Computed values

At the r2SCAN+rVV10 level, Sc<sub>3</sub>Te<sub>4</sub> (space group C2/m) shows a bare plasma frequency ω<sub>pl</sub> of 1.42 eV, a root-mean-square Fermi velocity of 2.71 ×10⁵ m/s, an interconnect figure of merit ρλ of 70.6 ×10⁻¹⁶ Ω m², a minimum plasma frequency of 0.69 eV, an ω<sub>p</sub>,max of 2.19 eV and a ρλ along the most favorable axis of 33.8 ×10⁻¹⁶ Ω m².
According to r2SCAN, HfNb2Re3 (space group P4/mmm) has a bare plasma frequency ω<sub>pl</sub> of 5.78 eV, a root-mean-square Fermi velocity of 5.75 ×10⁵ m/s, an interconnect figure of merit ρλ of 9.73 ×10⁻¹⁶ Ω m², a minimum plasma frequency of 5.42 eV, an ω<sub>p</sub>,max of 5.95 eV and a ρλ along the most favorable axis of 9.36 ×10⁻¹⁶ Ω m².
At the r2SCAN level, ScCu<sub>4</sub>Si<sub>2</sub> (space group R-3m) shows a bare plasma frequency ω<sub>pl</sub> of 5.32 eV, a root-mean-square Fermi velocity of 6.27 ×10⁵ m/s, an interconnect figure of merit ρλ of 11.2 ×10⁻¹⁶ Ω m², a minimum plasma frequency of 4.41 eV, an ω<sub>p</sub>,max of 5.72 eV and a ρλ along the most favorable axis of 9.63 ×10⁻¹⁶ Ω m².
According to r2SCAN, Ti<sub>3</sub>VIn<sub>2</sub> (space group P-3m1) has a bare plasma frequency ω<sub>pl</sub> of 2.09 eV, a root-mean-square Fermi velocity of 2.09 ×10⁵ m/s, an interconnect figure of merit ρλ of 25.3 ×10⁻¹⁶ Ω m², a minimum plasma frequency of 1.88 eV, an ω<sub>p</sub>,max of 2.46 eV and a ρλ along the most favorable axis of 19.0 ×10⁻¹⁶ Ω m².
According to r2SCAN, HfRu<sub>2</sub>Zn (space group P4/mmm) has a bare plasma frequency ω<sub>pl</sub> of 5.23 eV, a root-mean-square Fermi velocity of 4.49 ×10⁵ m/s, an interconnect figure of merit ρλ of 8.89 ×10⁻¹⁶ Ω m², a minimum plasma frequency of 5.07 eV, an ω<sub>p</sub>,max of 5.53 eV and a ρλ along the most favorable axis of 8.71 ×10⁻¹⁶ Ω m².
According to r2SCAN, YCo2RuC (space group P4/mmm) has a bare plasma frequency ω<sub>pl</sub> of 2.95 eV, a root-mean-square Fermi velocity of 3.09 ×10⁵ m/s, an interconnect figure of merit ρλ of 19.5 ×10⁻¹⁶ Ω m², a minimum plasma frequency of 2.71 eV, an ω<sub>p</sub>,max of 3.06 eV and a ρλ along the most favorable axis of 17.5 ×10⁻¹⁶ Ω m².
According to r2SCAN+rVV10, Sr2Pt2Bi3 (space group C2/m) has a bare plasma frequency ω<sub>pl</sub> of 3.69 eV, a root-mean-square Fermi velocity of 5.04 ×10⁵ m/s, an interconnect figure of merit ρλ of 19.8 ×10⁻¹⁶ Ω m², a minimum plasma frequency of 2.84 eV, an ω<sub>p</sub>,max of 4.20 eV and a ρλ along the most favorable axis of 17.0 ×10⁻¹⁶ Ω m².
According to r2SCAN, Y<sub>2</sub>MgIn (space group P4/mmm) has a bare plasma frequency ω<sub>pl</sub> of 3.15 eV, a root-mean-square Fermi velocity of 3.81 ×10⁵ m/s, an interconnect figure of merit ρλ of 20.8 ×10⁻¹⁶ Ω m², a minimum plasma frequency of 2.49 eV, an ω<sub>p</sub>,max of 3.44 eV and a ρλ along the most favorable axis of 17.8 ×10⁻¹⁶ Ω m².
At the r2SCAN level, Pd<sub>3</sub>Au<sub>2</sub>Ga (space group Cmmm) shows a bare plasma frequency ω<sub>pl</sub> of 4.98 eV, a root-mean-square Fermi velocity of 7.99 ×10⁵ m/s, an interconnect figure of merit ρλ of 16.9 ×10⁻¹⁶ Ω m², a minimum plasma frequency of 3.77 eV, an ω<sub>p</sub>,max of 5.79 eV and a ρλ along the most favorable axis of 13.6 ×10⁻¹⁶ Ω m².
According to r2SCAN, NiFe2S4 (space group Fd-3m) has a bare plasma frequency ω<sub>pl</sub> of 1.44 eV, a root-mean-square Fermi velocity of 1.78 ×10⁵ m/s and an interconnect figure of merit ρλ of 46.6 ×10⁻¹⁶ Ω m².
At the r2SCAN level, Mg<sub>5</sub>Sn<sub>2</sub>Ge<sub>2</sub> (space group Cmce) shows a bare plasma frequency ω<sub>pl</sub> of 4.24 eV, a root-mean-square Fermi velocity of 9.01 ×10⁵ m/s, an interconnect figure of merit ρλ of 26.8 ×10⁻¹⁶ Ω m², a minimum plasma frequency of 0.96 eV, an ω<sub>p</sub>,max of 5.34 eV and a ρλ along the most favorable axis of 17.6 ×10⁻¹⁶ Ω m².
At the r2SCAN level, UAu<sub>2</sub> (space group P6/mmm) shows a bare plasma frequency ω<sub>pl</sub> of 2.76 eV, a root-mean-square Fermi velocity of 3.98 ×10⁵ m/s, an interconnect figure of merit ρλ of 31.3 ×10⁻¹⁶ Ω m², a minimum plasma frequency of 2.36 eV, an ω<sub>p</sub>,max of 3.43 eV and a ρλ along the most favorable axis of 20.7 ×10⁻¹⁶ Ω m².
According to r2SCAN, Sc6Ge2PS3 (space group C2/m) has a bare plasma frequency ω<sub>pl</sub> of 3.30 eV, a root-mean-square Fermi velocity of 6.14 ×10⁵ m/s, an interconnect figure of merit ρλ of 29.0 ×10⁻¹⁶ Ω m², a minimum plasma frequency of 3.05 eV, an ω<sub>p</sub>,max of 3.42 eV and a ρλ along the most favorable axis of 26.2 ×10⁻¹⁶ Ω m².
At the r2SCAN level, Sr2Ag2Ge (space group C2/m) shows a bare plasma frequency ω<sub>pl</sub> of 2.12 eV, a root-mean-square Fermi velocity of 3.05 ×10⁵ m/s, an interconnect figure of merit ρλ of 39.1 ×10⁻¹⁶ Ω m², a minimum plasma frequency of 1.04 eV, an ω<sub>p</sub>,max of 2.78 eV and a ρλ along the most favorable axis of 25.4 ×10⁻¹⁶ Ω m².
At the r2SCAN level, Ti<sub>3</sub>Co<sub>2</sub>Ni (space group P4/mmm) shows a bare plasma frequency ω<sub>pl</sub> of 3.80 eV, a root-mean-square Fermi velocity of 2.78 ×10⁵ m/s, an interconnect figure of merit ρλ of 10.3 ×10⁻¹⁶ Ω m², a minimum plasma frequency of 1.87 eV, an ω<sub>p</sub>,max of 4.46 eV and a ρλ along the most favorable axis of 7.56 ×10⁻¹⁶ Ω m².
According to r2SCAN, La4Ag3 (space group I4/mmm) has a bare plasma frequency ω<sub>pl</sub> of 3.29 eV, a root-mean-square Fermi velocity of 3.81 ×10⁵ m/s, an interconnect figure of merit ρλ of 19.3 ×10⁻¹⁶ Ω m², a minimum plasma frequency of 2.61 eV, an ω<sub>p</sub>,max of 3.59 eV and a ρλ along the most favorable axis of 16.0 ×10⁻¹⁶ Ω m².